hybrid DFT (HSE06) predicts that Mg4CdS5 in I-4m2 has a calculated smallest direct band-gap energy E$_g$,dir of 3.73 eV, a calculated fundamental gap including spin–orbit effects of 3.71 eV, a mass density of 2.65 g cm⁻³ and a decomposition energy ΔE$_d$ (compound minus competing phases) of 19 meV/atom.